{"formula": "pristine aluminum (100) surface", "case": "recoil ejection of Al from the surface, surface-normal outward recoil, E_r = 12.36 eV, Al with 12 Al-Al bonds to the surface, 2.03 Å below the topmost atom, lateral cell 1.27 nm², 0 K, one trajectory", "xc": "r2SCAN molecular dynamics", "restoring force F acting on the recoiling Al atom at 118.74 fs [eV/Å]": 0.66, "restoring force F acting on the recoiling Al atom at 135.32 fs [eV/Å]": 0.61}